{"formula": "ZrHfSr2O6", "sg": "#12", "case": "neutral Li_i, 30-atom host supercell, chemical potentials taken from the elemental phases", "xc": "DFT-PBE", "remark": "doubtful: it includes the strain energy of another functional's geometry", "E_f [eV]": 2.71}
{"formula": "ordered Mg0.25Zn0.75S", "sg": "#156", "case": "neutral V_S (site 1 of 4), 32-atom host supercell, chemical potentials taken from the elemental phases", "xc": "MACE-MPA-0 (machine-learned potential)", "E_f [eV]": 3.81}
{"formula": "ordered In0.8Ga0.2As", "sg": "#8", "case": "neutral V_As (site 2 of 5), 30-atom host supercell, chemical potentials taken from the elemental phases", "xc": "DFT-PBE", "remark": "doubtful: it includes the strain energy of another functional's geometry", "E_f [eV]": 1.69}
{"formula": "ordered Al0.75In0.25N", "sg": "#215", "case": "neutral V_N, 32-atom host supercell, chemical potentials taken from the elemental phases", "xc": "SCAN", "remark": "doubtful: it includes the strain energy of another functional's geometry", "E_f [eV]": 4.74}
{"formula": "Ga3PO7", "sg": "#160", "case": "neutral V_O (3-fold site), 33-atom host supercell, chemical potentials taken from the elemental phases", "xc": "DFT-PBEsol", "E_f [eV]": 4.61}
{"formula": "ZnCu2Ni", "sg": "#123", "case": "neutral V_Cu, 32-atom host supercell, chemical potentials taken from the elemental phases", "xc": "SevenNet-0 (machine-learned potential)", "E_f [eV]": 0.75}
{"formula": "Al4P3As", "sg": "R3m", "case": "neutral Al-on-P antisite (site 2 of 3), 32-atom cell, from the pure elements", "xc": "DFT-PBE", "remark": "doubtful", "E_f [eV]": 3.95}
{"formula": "HfO2", "sg": "P42/nmc", "case": "neutral O vacancy, under +2.25% of biaxial strain in the (001) plane, 24-atom cell, Hf-rich", "xc": "SevenNet-0 (machine-learned potential)", "E_f [eV]": 1.67}
{"formula": "LuCu5", "sg": "F-43m", "case": "neutral Lu vacancy, 24-atom cell, Cu-rich", "xc": "r2SCAN+SOC", "remark": "doubtful: it includes the strain energy of another functional's geometry", "E_f [eV]": 2.41}
{"formula": "GeSiO4", "sg": "P21/c", "case": "neutral O vacancy (next to 1 Ge and 2 Si), 36-atom cell, from the pure elements", "xc": "SevenNet-0+D3(BJ) (machine-learned potential)", "E_f [eV]": 5.70}
{"formula": "Ga2BAl3N6", "sg": "P31m", "case": "neutral O interstitial, 36-atom cell, from the pure elements", "xc": "DFT-PBE", "remark": "doubtful: it includes the strain energy of another functional's geometry", "E_f [eV]": 1.85}
{"formula": "ordered Sn0.75Ge0.25", "sg": "#115", "case": "neutral V_Ge, Ge-rich chemical potentials, 32 atoms per supercell, biaxial ε_∥ = -1.6% in (001)", "xc": "DFT-r2SCAN", "remark": "doubtful: it includes the strain energy of another functional's geometry", "E_f [eV]": 2.13}
{"formula": "ordered In0.125Ga0.875Se", "sg": "#156", "case": "neutral V_Ga (site 4 of 7), 48-atom host supercell, chemical potentials taken from the elemental phases", "xc": "PBE+D3(BJ)", "E_f [eV]": 2.60}
{"formula": "Si4CGe3", "sg": "#38", "case": "neutral Ge_i, 32-atom host supercell, chemical potentials taken from the elemental phases", "xc": "PBE+D3", "remark": "doubtful: it includes the strain energy of another functional's geometry", "E_f [eV]": 0.41}
{"formula": "HfCl4", "sg": "#2", "case": "neutral V_Hf, Cl-rich case, periodic cell with 30 atoms", "xc": "DFT (LDA)", "remark": "doubtful: it includes the strain energy of another functional's geometry", "E_f [eV]": 0.14}
{"formula": "ordered WS1.5Se0.5", "sg": "#187", "case": "neutral V_W (site 3 of 3), 36-atom host supercell, chemical potentials taken from the elemental phases", "xc": "DFT (LDA)", "remark": "doubtful: it includes the strain energy of another functional's geometry", "E_f [eV]": 6.38}
{"formula": "SiGe", "sg": "Cm", "case": "neutral Ge vacancy (site 5 of 6), 36-atom cell, Ge-rich", "xc": "DFT-PBEsol", "remark": "doubtful: it includes the strain energy of another functional's geometry", "E_f [eV]": 3.59}
{"formula": "Ru", "sg": "Fm-3m", "case": "neutral C interstitial, 27-atom cell, from the pure elements", "xc": "DFT (LDA)", "E_f [eV]": 0.38}
{"formula": "AlGaNAs", "sg": "#160", "case": "neutral V_Ga, 28-atom host supercell, chemical potentials taken from the elemental phases", "xc": "DFT (LDA)", "remark": "doubtful: it includes the strain energy of another functional's geometry", "E_f [eV]": 0.16}
{"formula": "ordered Hf0.6Zr0.4N", "sg": "#12", "case": "neutral Hf_Zr, 30-atom host supercell, chemical potentials taken from the elemental phases", "xc": "PET-MAD-S 1.6 (machine-learned potential)", "E_f [eV]": 0.17}
{"formula": "Al6ThLu", "sg": "#187", "case": "neutral B_i, 24-atom host supercell, chemical potentials taken from the elemental phases", "xc": "PET-OMat-S (machine-learned potential)", "E_f [eV]": 1.01}
{"formula": "CuAu-ordered In0.5Ga0.5Sb", "case": "neutral V_In, 32-atom host supercell, chemical potentials taken from the elemental phases", "xc": "SevenNet-l3i5 (machine-learned potential)", "E_f [eV]": 0.99}
{"formula": "WSrO4", "sg": "#15", "case": "neutral V_W, 24-atom host supercell, chemical potentials taken from the elemental phases", "xc": "DFT-r2SCAN", "remark": "doubtful", "E_f [eV]": 17.65}
{"formula": "trigonal Se", "case": "neutral V_Se, in-plane strain: +3% biaxial, plane: (0001), cell size: 27 atoms, μ_i = μ_i(pure element)", "xc": "rVV10", "remark": "doubtful", "E_f [eV]": 1.20}
{"formula": "InGaAl2P4", "sg": "R3m", "case": "neutral P-on-Ga antisite, 32-atom cell, from the pure elements", "xc": "DFT-PBEsol", "remark": "doubtful", "E_f [eV]": 2.27}
{"formula": "WC-type MoC", "case": "neutral C_i, C-rich case, periodic cell with 36 atoms", "xc": "PET-OMat-S (machine-learned potential)", "E_f [eV]": 4.38}
{"formula": "In2Ca4N", "sg": "#141", "case": "neutral V_N, 28-atom host supercell, chemical potentials taken from the elemental phases", "xc": "DFT-PBEsol", "E_f [eV]": 2.97}
{"formula": "rock-salt YSb", "case": "neutral V_Y, Y-rich case, periodic cell with 32 atoms", "xc": "PET-OMAD-S (machine-learned potential)", "E_f [eV]": 4.48}
{"formula": "InSb3S6", "sg": "#8", "case": "neutral S_Sb (site 2 of 3), 30-atom host supercell, chemical potentials taken from the elemental phases", "xc": "DFT (LDA)", "remark": "doubtful: it includes the strain energy of another functional's geometry", "E_f [eV]": 1.46}
{"formula": "SnC", "sg": "#186", "case": "neutral V_C (site 2 of 2), C-rich case, periodic cell with 32 atoms", "xc": "DFT-PBEsol", "E_f [eV]": 0.34}
{"formula": "Ga3In2P3As2", "sg": "#8", "case": "neutral In_Ga (next to 1 As and 3 P), 30-atom host supercell, chemical potentials taken from the elemental phases", "xc": "DFT-PBE", "E_f [eV]": 0.32}
{"formula": "Ga2InP3", "sg": "#119", "case": "neutral V_In, 30-atom host supercell, chemical potentials taken from the elemental phases", "xc": "DFT (LDA)", "remark": "doubtful: it includes the strain energy of another functional's geometry", "E_f [eV]": 3.99}